Calculated properties

BiAs3O6 in P21212 | r2SCAN+rVV10 | magnetization M: 0.0 μB/atom
Zr2InSn3 in C2 | r²SCAN | magnetization M: 0.0 μB/atom
rhombohedral La7BiO12 in R-3 | r2SCAN+rVV10 | magnetization M: 0.0 μB/atom
rhombohedral InSbTe2 in R-3m | r2SCAN+rVV10 | magnetization M: 0.0 μB/atom
monoclinic InCrS2 in P2/c | r²SCAN | magnetization M: 0.0 μB/atom
HfNi4Si2 in P42/mnm | r²SCAN | magnetization M: 0.0 μB/atom
hexagonal Y3Zr2Pt3 in P63/mcm | r²SCAN (remark: the magnetic order is undecided) | magnetization M: 0.1 μB/atom
CsZr8Ga2Si4As2 in Cmmm | r²SCAN | magnetization M: 0.0 μB/atom